DFT results

When a neutral Sr vacancy (10-fold site) in Sr2OTe [P4/nmm] (32-atom cell) is calculated with HSE06, the mean outward shift of the defect site's first shell of neighbours is 1.292 Å and the largest shift of a host atom is 1.292 Å. We ran rev-vdW-DF2 on SrAu3Si2(100) surface [C2/m, no. 12] (7.3 Å slab) and found that its work function is 3.7 eV. We ran LDA on Pb2SeTe [C2/m] (remark: doubtful: it includes the strain energy of another functional's geometry) and found that its energy of formation is -0.4 eV/atom. When TaW2Mo(010) surface [Immm, no. 71] (4.5 Å slab) is calculated with HSE06 (remark: doubtful: it includes the strain energy of another functional's geometry), the surface energy is 3.4 J/m2. We ran r2SCAN+SOC on Cu substituting for Mg in MgNi2In [P4/mmm] (1 in 8) and found that its substitution energy is 0.7 eV. When Pu4SbP3 [Pm-3m, no. 221] is calculated with PBEsol, the net moment is 2.5 μB/atom. When Ag4Zn [C2/m, no. 12] is calculated with N12, the density of states within about 0.4 eV of the Fermi level is 0.262 states/eV per atom. When Zr substituting for In in AgInSSe [I212121] (1 in 8) is calculated with HSE06, the computed widest gap near the Fermi level is 1.400 eV and the computed gap between filled and empty levels is 0.000 eV. We ran HSE06 on B substituting for C (next to 3 Nb and 2 Ta) in TaNbC2 [P-6m2] (1 in 16) (remark: doubtful) and found that its density of states within about 0.4 eV of the Fermi level is 0.307 states/eV per atom. When WRuB4 [P-6m2, no. 187] is calculated with PET-MAD-S 1.6 (machine-learned potential), the shear modulus (Hill average) is 200.7 GPa, the Young's modulus (Hill average) is 481.3 GPa, the elastic constant C11 is 478.0 GPa, the elastic constant C12 is 125.1 GPa, the elastic constant C13 is 114.0 GPa and the elastic constant C33 is 791.6 GPa. When VMoP2 [P-3m1, no. 164] is calculated with HSE06, the density of states within about 0.2 eV of the Fermi level is 0.316 states/eV per atom and the mean Fermi velocity is 5.523 10⁵ m/s. We ran PBEsol on Pt9LiAg2 [P-3m1] and found that its density of states within about 0.4 eV of the Fermi level is 0.784 states/eV per atom and its energy of mixing from Pt3Ag and Pt3Li in the Pm-3m structure is 11.99 meV/atom. We ran MACE-MPA-0 (machine-learned potential) on Sc3Ir2Co(10-10) surface [P-3m1, no. 164] (3.9 Å slab) and found that its surface energy is 1.6 J/m2. When Ca3Sn2PbHg3O6Cl6 [Cm, no. 8] is calculated with HSE12s, the computed band gap is 3.2 eV. We ran PET-OMat-S (machine-learned potential) on MgAgBi [P4/nmm, no. 129] and found that its lowest optical phonon at the zone centre (negative if imaginary) is 25.42 cm⁻¹. We ran r2SCAN on Cu substituting for Au (site 3 of 3) in Ca2Au4Ga3Sn [C222] (1 in 12) and found that its density of states within about 0.4 eV of the Fermi level is 0.370 states/eV per atom. When Pb-site Bi (site 4 of 7) in Pb7S3SeTe3 [Cm, no. 8] (1 out of 21) is calculated with PET-MAD-S 1.6 (machine-learned potential), the substitution energy is 1.0 eV. When Cd4Hg6Se4TeS5 [Pm, no. 6] is calculated with HSE06, the computed band gap is 0.4 eV. We ran rMS-RPBEl on neutral In on the Ga site (site 2 of 3) in In4Ga3AlSb8 [Cm, no. 8] (32-site supercell, all Δμ = 0 relative to the elemental phases) (remark: doubtful: it includes the strain energy of another functional's geometry) and found that its defect formation energy is 0.1 eV. We ran PBEsol on RhPd3 [I4/mmm] and found that its mean Fermi velocity is 2.682 10⁵ m/s, its spin polarisation near the Fermi level is 3.11 % and its largest spin moment on one atom is 0.541 μB. We ran HISS on the (100) surface of CrB [Cmcm] (8.7 Å film) (remark: doubtful: it includes the strain energy of another functional's geometry) and found that its surface energy is 4.6 J/m2. We ran LDA on neutral Mg on the Zn site (site 1 of 2) in MgZn3Si2O8 [C2, no. 5] (28-site supercell, all Δμ = 0 relative to the elemental phases) (remark: doubtful: it includes the strain energy of another functional's geometry) and found that its defect formation energy is -2.7 eV. When AgCu7(110) surface [P4/mmm, no. 123] (3.7 Å slab) is calculated with r2SCAN+D3(BJ), the work function is 4.6 eV. When the neutral Ga vacancy in Ga2BiSbO8 [Cmmm, no. 65] (calculated in a cell of 48 atoms) is calculated with HSE06, the computed gap between filled and empty levels is 0.991 eV, the net spin moment of the cell is 3 μB and the largest spin moment on one atom is 0.824 μB.